{"formula": "a-Ga2O3", "case": "Ga atom (bonded to 4 O; 3.45 Å from the defect) at an O vacancy with one H 2.5 Å away (charge -1; as H on metal; the missing O was bonded to 3 Ga; the metals nearest to the vacant site are Ga at 1.1 Å, Ga at 1.6 Å, Ga at 2.5 Å, Ga at 3.1 Å and Ga at 3.4 Å)", "xc": "DFT-r2SCAN", "remark": "such values missed their lab check; a learned potential made the glass; metals trap two of the electrons", "quadrupole coupling C_Q of ⁷¹Ga [MHz]": 26.4, "field-gradient asymmetry η": 0.84}
{"formula": "amorphous Ga-Zn oxide (Ga:Zn = 1:1)", "case": "Ga atom (bonded to 5 O at 1.95 to 2.02 Å), defect-free, quenched sample 5", "xc": "r²SCAN with semicore states", "remark": "such values missed their lab check; a learned potential made the glass", "quadrupole coupling C_Q of ⁷¹Ga [MHz]": 18.4}
{"formula": "amorphous GaZnO_x (Ga/Zn = 5/1)", "case": "Ga atom (bonded to 4 O; 3.34 Å from the defect) at an O vacancy holding two H (charge +2; as one H on metal and a hydroxyl; the missing O was bonded to 3 Ga; nearest metals Ga at 1.8 Å, Ga at 1.8 Å, Ga at 2.5 Å, Ga at 3.3 Å and Ga at 3.4 Å)", "xc": "LAK on r²SCAN geometries", "remark": "such values missed their lab check; a learned potential made the glass", "quadrupole coupling C_Q of ⁷¹Ga [MHz]": 25.8}
{"formula": "amorphous InGaO_x (In/Ga = 1/5)", "case": "Ga atom (bonded to 5 O; 3.78 Å from the defect) at an O vacancy holding one H (charge -1; as H on metal; the missing O was bonded to 3 Ga; nearest metals Ga at 1.8 Å, Ga at 1.8 Å, Ga at 2.6 Å, Ga at 3.4 Å and Ga at 3.5 Å)", "xc": "HSE06 on r²SCAN geometries", "remark": "such values missed their lab check; a learned potential made the glass; metals trap two of the electrons, and in HSE06 such forms are almost never as stable as charge +1; includes a lasting rearrangement of the glass", "quadrupole coupling C_Q of ⁷¹Ga [MHz]": -17.2}
{"formula": "amorphous In-Ga-Zn oxide (In:Ga:Zn = 2:3:1)", "case": "Ga atom (neighbours O at 1.81, 1.87 and 1.89 Å; H at 1.61 Å; nearest metal Zn at 3.01 Å; 1.61 Å from the defect) at an O vacancy holding one H (charge +1; as H on metal; the missing O was bonded to 2 In, 1 Ga and 1 Zn; nearest metals Ga at 2.1 Å, In at 2.2 Å, Zn at 2.3 Å, In at 2.9 Å and Ga at 3.5 Å)", "xc": "LAK on r²SCAN geometries", "remark": "such values missed their lab check; a learned potential made the glass", "quadrupole coupling C_Q of ⁷¹Ga [MHz]": 21.5, "field-gradient asymmetry η": 0.60}
{"formula": "amorphous GaZnO_x (Ga/Zn = 2/1)", "case": "Ga atom (bonded to 4 O at 1.83 to 1.91 Å), non-defective cell, melt-quench realization 8", "xc": "r²SCAN with semicore states", "remark": "such values missed their lab check; a learned potential made the glass", "quadrupole coupling C_Q of ⁷¹Ga [MHz]": 24.2}
{"formula": "amorphous InGaO_x (In/Ga = 1/2)", "case": "Ga atom (bonded to 5 O; 3.44 Å from the defect) at interstitial H (charge -1; as H on metal; nearest metals Ga at 1.7 Å, Ga at 1.9 Å, In at 3.3 Å, Ga at 3.4 Å and Ga at 3.4 Å)", "xc": "DFT-r2SCAN", "remark": "such values missed their lab check; a learned potential made the glass; usually not the lowest form at this charge", "quadrupole coupling C_Q of ⁷¹Ga [MHz]": -15.5, "field-gradient asymmetry η": 0.47}
{"formula": "amorphous InGaO_x (In/Ga = 1/1)", "case": "Ga atom (bonded to 5 O; 2.72 Å from the defect) at interstitial H (charge -1; as a hydroxyl; nearest metals Ga at 2.3 Å, Ga at 2.6 Å, In at 2.6 Å, Ga at 2.7 Å and In at 2.7 Å)", "xc": "HSE06 on r²SCAN geometries", "remark": "such values missed their lab check; a learned potential made the glass; metals trap two of the electrons, and in HSE06 such forms are almost never as stable as charge +1; includes a lasting rearrangement of the glass", "quadrupole coupling C_Q of ⁷¹Ga [MHz]": 9.5}